First-principles data

compound, symmetry, system, theory, remark, result
gaseous NiCl2(SMe2), -, name: dichloro(dimethyl sulfide)nickel, ωB97M-V//ωB97X-D3(BJ), a ground state's spin is unsure; spin-contaminated, cation energy change on optimisation from the neutral molecule's geometry -0.27 eV
"one Ir atom on free-standing pristine monolayer 1H-WSe2, at 6% biaxial tension", -, -, HSE06+rVV10 on r²SCAN+rVV10 geometries, not checked against measurements, "out-of-plane migration barrier through the layer, starting at the deepest site 1.89 eV"
diamond cubic Si, "Fd3̄m, no. 227", "substitutional Bi impurity, defect charge +1, carrier-phonon scattering not included", PBEsol (partly with r²SCAN force constants) + T-matrix and Boltzmann transport, "the same calculation in r2SCAN missed its lab check on dopants that give free carriers; from a small supercell, whose images affect the defect strongly", lattice thermal conductivity (LTC) with 1 × 10^17 defects/cm^3 at T = 300 K 129 W/(m K); lattice component of the thermal conductivity at 300 K with 1 × 10¹⁸ defects per cm³ 120 W/(m K); κ_lat(300 K) at a defect concentration of 1×10¹⁹ cm⁻³ 96.1 W/(m K); lattice thermal conductivity (LTC) with 1 × 10^20 defects/cm^3 at T = 300 K 50.5 W/(m K)
β-Ga₂O₃, "C2/m, no. 12", "Ga vacancy defect paired with a N dopant on an O site, charge +3, spin 1/2, on the Ga site with 4 O at a mean 1.84 Å and the O site with 3 Ga at a mean 1.91 Å, about Cs symmetry, nucleus: O with 1 N at 1.32 Å, 1.32 Å from the atom with the most spin", HSE06, -, principal component of A(¹⁷O) with the smallest absolute value -2.88 MHz; ¹⁷O A-tensor eigenvalue of intermediate magnitude -6.86 MHz; largest-magnitude principal value of the ¹⁷O hyperfine tensor -91.1 MHz; core contribution to the ¹⁷O Fermi contact term 20.8 MHz
gas-phase reaction e + In(OAc)₂ → In(OAc) + OAc⁺ + 2e with rearrangement of the cation, -, -, B2GP-PLYP-D3(BJ)//ωB97X-D3(BJ), not checked against measurements, thermodynamic energy threshold E_thr at 0 K 9.65 eV
"Li–Xe pair (neutral atoms, isolated)", -, "classical trajectories on the repulsive branch of the lowest potential curve found, at the stated c.m. energy", scalar-relativistic CCSD(T), not checked against measurements, momentum transfer cross-section σmt at a collision energy of 100 eV 2.52 Å²; momentum transfer cross-section σmt at a collision energy of 300 eV 1.27 Å²; momentum transfer cross-section σmt at a collision energy of 1000 eV 0.523 Å²; momentum transfer cross-section σmt at a collision energy of 3000 eV 0.206 Å²
"initially bare amorphous InGaZnO4, after adsorbing 6.0 HBr per nm²", -, 1.16 nm² cell, r²SCAN+rVV10, "a rebuilt layer, which a real surface needn't reach; one patch of a glass that a learned potential made", "Q_Bader (mean, before modification) of surface Zn that ends up bonded to 1 added Br 1.29 e; avg. Bader partial charge, surface Zn carrying 1 added Br, after modification 1.28 e; avg. Zn-O back bond length, surface before modification, intact bonds, surface Zn with 1 added Br 1.943 Å; mean interatomic distance along intact Zn–O back bonds in the modified surface, for surface Zn binding 1 added Br 1.990 Å"
surface step NH₃* + I* ⟶ NH₂* + HI* on tetragonal MoSi₂(112) terminated by Si, -, -, r²SCAN+rVV10//rev-vdW-DF2, the same calculation in rev-vdW-DF2 missed its lab check; a lower minimum lies just before the saddle, activation energy relative to the separately adsorbed reactants 1.38 eV
CHCHCHCH(C)O* + O* → CHCCHCH(C)O* + OH* on Mo(111), -, -, harmonic transition-state theory on RPBE//rev-vdW-DF2, -, "log₁₀(k1/s⁻¹), forward step, per site with θ = 1 for each adsorbed reactant, T = 200 °C -3.1; log₁₀(k1/s⁻¹), forward step, per site with θ = 1 for each adsorbed reactant, T = 300 °C -0.3; log₁₀(k1/s⁻¹), forward step, per site with θ = 1 for each adsorbed reactant, T = 400 °C 1.7; base-10 logarithm of the per-site reverse rate constant in s⁻¹ at 300 °C and unit coverages 3.2"
aqueous cleavage of the Si-O bond of Si(OSi(OH)3)2F-OSi(OH)3 (a cluster model of SiO2) by HF, -, "3 additional explicit water molecules, 1 M etchant, associative mechanism", ωB97M-V/SMD//B3LYP-D4, this method missed its lab check, Gibbs free energy of activation ΔG‡ at 25 °C for the greatest climb from the reactants or any previously reached minimum 53.0 kJ/mol; log10 of the Eyring rate constant per bond (s⁻¹) at 25 °C and 1 M etchant 3.5; Eyring log(k2/M⁻¹ s⁻¹) per bond at 25 °C and infinite dilution 3.5
gas-phase reaction Sc(iPr)3 → ScH(iPr)2 + propene, -, -, ωB97M(2)//PBE0-D3(BJ), not checked against measurements; the saddle lies below the separated products, one-step activation enthalpy at 298 K 70.2 kJ/mol
interstitial O at the Σ27 35.4° asymmetric GB (1 4̄ 1)/(1̄1 4̄ 5) in fcc Cu, -, "position 65 in the MLIP stability order of 91 sites (most stable = 1), coverage of 1.23 solute atoms per nm²", PBEsol, not checked against measurements, energy of segregation from the most favorable bulk Cu site (negative for exothermic segregation) -0.55 eV
electron-induced loss of a singly charged bromine cation from gas-phase ReBr₅ leaving neutral ReBr₄ and 2 free electrons, -, -, PBE0-D3(BJ)//ωB97X-D3(BJ), not checked against measurements, thermodynamic energy threshold E_thr at 0 K 13.87 eV
gaseous Sn(nBu)Cl3, -, name: butyltrichlorotin, ωB97M-V without VV10//ωB97X-D3(BJ), not checked against measurements, mean static electronic polarizability ⟨α⟩ 19.3 Å³
"initially bare Si0.5Ge0.5(100), with buckled dimers (p(2×2)), after adsorbing 3.3 Br per nm²", -, "removal of one surface atom as SiBr(g), 1.23 nm² surface cell", rev-vdW-DF2//r²SCAN+rVV10, not checked against measurements; an upper bound; one random arrangement of the alloy, "E_removal (easiest site found, any ligands from the surface) 4.49 eV"
amorphous SiO₂ surface with an OH density of 4.1 nm⁻², -, "(1-ethyl-1,4-cyclohexadiene)(ethylbenzene)ruthenium adsorbed on a full inhibitor layer of (dimethylamino)trimethylsilane (bound by SiMe3(NMe2) + H* → SiC3H9* + C2H7N; 2.8 per nm²), less one molecule per cell,, supercell area 1.45 nm², p_gas = 10 Pa", transition-state theory on r²SCAN+rVV10, not checked against measurements; one patch of a glass that a learned potential made; the slab has a lower form; with estimated vibrations, "lg θeq for molecular adsorption at 250 °C, with no reactions considered -7.8"
"tetragonal P42/nmc phase of HfO₂ with Al (6.25% of cation sites) and Ce (3.12% of cation sites), charge-balanced by vacancies on 1.56% of the O sublattice", -, "zero pressure, one Hf₂₉Al₂CeO₆₃ SQS", HSE06 on r²SCAN+rVV10 geometries, "the same calculation in r2SCAN+rVV10 missed its lab check; the tetragonal cell is distorted, and is tetragonal only on average", energy relative to the polar o-phase (Pca2_1) -11.7 meV per formula unit
bare Rh(111), -, "surface Rh atom (bonded to H and 9 Rh, and to Si of the adsorbate; 0.1 Å above the adsorbate-free surface's top heavy atom; one of 6 alike) beside reacted trisilylamine (split into H3NSi3 (on Rh) and 6 × H (on Rh)), coverage 1.01 per nm²", r²SCAN on r²SCAN+rVV10 geometries, other products may be lower, "Rh Bader charge (ground state) -0.34 e; Bader atomic charge q(Rh) in the core-hole final state, hole charge counted -0.39 e"
"clean Si(001)-2×1, with one Sn atom in the nearest like top site that isn't bonded to the site", -, "reaction SiH4(g) → SiH3* + H* (dissociative adsorption) at the two atoms of one dimer (bare Si and bare Si), 2.36 nm² cell", transition-state theory on RPBE//r²SCAN+rVV10, r2SCAN+rVV10 missed its lab check on barriers, "common logarithm of the barrier-crossing frequency per free site, in s⁻¹, from the gas at 1 Torr and 400 °C -0.2; common logarithm of the barrier-crossing frequency per free site, in s⁻¹, from the gas at 1 Torr and 600 °C 0.5; common logarithm of the barrier-crossing frequency per free site, in s⁻¹, from the gas at 1 Torr and 800 °C 1.1; common logarithm of the barrier-crossing frequency per free site, in s⁻¹, from the gas at 1 Torr and 1000 °C 1.4"
β-Si3N4(0001) with 6.0 NH2 and 6.0 NH per nm², -, "etch step (*N)2SnF2 + HF(g) + H2O(g) → (*N)SnF3···*NH + H2O(g) (HF adding across the Sn-N back bond, with H2O as the proton's relay; once the site has reacted with 1 HF; Sn in place of the reacting Si atom; the site also has a dative bond to *NH2), 1.50 nm² cell", r²SCAN+rVV10, charges from the smooth valence density, Bader charge on the reacting Sn in the TS 2.48 e; Bader charge on the reacting N in the TS -2.06 e; Bader charge on the reacting F in the TS -0.78 e; Bader charge on the reacting O in the TS -1.30 e
bare Ru(0001) slab, -, "F atom (bonded to Si, and to Ru of the surface) of intact adsorbed SiMe3F, at a coverage of 0.99/nm²", RPBE ΔSCF on r²SCAN+rVV10 geometries, "not checked against measurements; at best metastable, as a reacted form is lower", "core-level F 1s binding-energy shift (relative to F bonded to Si in gaseous SiMe3F, after adding the adsorbate-free surface's work function) -0.98 eV"
amorphous indium gallium zinc oxide with an atomic ratio of In:Ga:Zn = 1:3:6, -, "O atom (bonded to 2 Ga and 2 Zn; 3.34 Å from the defect) at an O vacancy holding one H (charge -1; as H on metal; the missing O was bonded to 1 Ga and 2 Zn; nearest metals Ga at 1.5 Å, Zn at 1.7 Å, Zn at 1.8 Å, Zn at 2.7 Å and Ga at 3.3 Å)", HSE06 on r²SCAN geometries, "such values missed their lab check; a learned potential made the glass; metals trap two of the electrons, and in HSE06 such forms are almost never as stable as charge +1", nuclear quadrupole coupling constant C_Q of ¹⁷O -3.26 MHz
gas-phase DEA reaction ZrF(NH₂) + e⁻ → Zr(NH₂) + F⁻, -, -, ωB97M-V//ωB97X-D3(BJ), not checked against measurements; a ground state's spin is unsure, thermodynamic energy threshold E_thr at 0 K 3.25 eV
bare AlN(101̄0) surface, -, "Cl atom (in AlCl2; bonded to Al) of reacted AlCl3 (split into AlCl2 (on Al and N) and Cl (on Al)), at a coverage of 1.08/nm²", r²SCAN on r²SCAN+rVV10 geometries, other products may be lower, "Cl Bader charge (ground state) -0.82 e; Bader atomic charge q(Cl) in the core-hole final state, hole charge counted -0.02 e; Bader electrons gained by the adsorbate upon core-hole creation (overestimates the charge transfer) 0.18"